DFT results

According to r2SCANh, CdP2PbSe6 (P21) has an enthalpy of formation of -0.39 eV atom⁻¹.
According to r2SCAN, stannite-type Cu2HgS4Sn has an enthalpy of formation of -0.39 eV atom⁻¹.